Simulation summary

dissociation of adsorbed CH3NCH2 into CH2NCH2* and H* on Si-terminated t-WSi2(112) (tetragonal)
functional: r²SCAN+rVV10//rev-vdW-DF2
remark: the same calculation in rev-vdW-DF2 missed its lab check; the surface itself rearranges
activation energy from the adsorbed reactant: 0.68 eV

low-density amorphous InGaZnO4 (5.24 g/cm³), O atom (bonded to 1 In, 2 Ga and 1 Zn; 3.37 Å from the defect) at an O vacancy holding one H (charge +1; as H on metal; the missing O was bonded to 2 In and 2 Zn; nearest metals Zn at 1.7 Å, In at 2.3 Å, Zn at 2.4 Å, In at 2.8 Å and Zn at 4.3 Å)
functional: LAK on r²SCAN geometries
remark: such values missed their lab check; a learned potential made the glass; includes a lasting rearrangement of the glass
nuclear quadrupole coupling constant C_Q of ¹⁷O: -0.78 MHz